Simulation summary

## rhombohedral Be2Zn3Se3Te2 (R3m, no. 160)
HSE06 results
computed band gap: 1.9 eV

## triclinic Sc2SnTeSe4 (P1, no. 1)
evGW0@r2SCAN results
computed band gap: 2.0 eV

## tetragonal CsRbSnI6 (I-4m2, no. 119)
LDA results
computed band gap: 0.0 eV

## monoclinic HfSnS3Se (Cm, no. 8), -2.4% axial strain along [010] at fixed cross-section
r2SCAN+D3(BJ) results
computed band gap: 0.0 eV

## rhombohedral PbOsF6 (R-3m, no. 166)
LDA results
computed band gap: 0.0 eV

## cubic La6C2SnSb (Fm-3m, no. 225)
HSE03 results
computed band gap: 0.0 eV

## tetragonal CrRuIr2 (P4/mmm, no. 123), same cell size and shape as NbRuIr2
HSE06 results
remark: doubtful
computed band gap: 0.0 eV

## orthorhombic TiSn3O8 (Immm, no. 71), under biaxial strain of +1% in the (001) plane
HSE06 results
computed band gap: 3.6 eV

## monoclinic C5H8O3S2 (P21/c, no. 14)
DD-r2SCANH results
computed band gap: 6.1 eV

## NaLiCa2Br6 (R3)
HSEsol results
computed band gap: 5.7 eV

## orthorhombic NbRu4Al3 (Cmmm, no. 65)
GGA-PBEsol results
computed band gap: 0.0 eV

## rhombohedral Zr2GaB (R-3m, no. 166), under biaxial strain of -1% in the (11-20) plane
HSE06 results
computed band gap: 0.0 eV

## Mo2S3Te, sheet
HSE06 results
computed band gap: 2.0 eV

## In2Ga2PAs3 (Cmm2), P1 order with 67% unlike pairs
LDA results
computed band gap: 0.0 eV

## trigonal SnS2O6 (P-3m1, no. 164)
DD-RSH-CAM results
computed band gap: 6.2 eV

## trigonal Ag2Ni (P-3m1, no. 164)
r²SCAN results
computed band gap: 0.0 eV